DFT results

## a-InGaZnO4 (6.9 OH/nm²), surface Ga atom (bonded to 4 O, and to O of the adsorbate; 2.4 Å below the adsorbate-free surface's top heavy atom) beside intact adsorbed acetic acid, at a coverage of 0.86/nm²
r2SCAN ΔSCF on r2SCAN+rVV10 geometries results
remark: its lab check passed, but had no case like this; one small patch, and a learned potential made the glass; the surface is metastable, as it has a lower form; its calibration, in a metal, may not carry over
gallium 2p3/2 ionisation energy referred to the adsorbate-free surface's vacuum level after calibration against a single measured line: 1122.33 eV

## clean GaN(10-10) surface, surface Ga atom (bonded to 3 N, and to O of the adsorbate; level with the adsorbate-free surface's top heavy atom; Ga-N 1.90 to 1.93 Å, Ga-adsorbate O 1.87 Å) beside reacted acetylacetone (enol) (split into C5H7O2 (on Ga) and H (on N)), at a coverage of 1.01/nm²
r2SCAN ΔSCF on r2SCAN+rVV10 geometries results
remark: its lab check passed, but had no case like this; its calibration, in a metal, may not carry over; other products may be lower
gallium 2p3/2 ionisation energy referred to the adsorbate-free surface's vacuum level after calibration against a single measured line: 1122.25 eV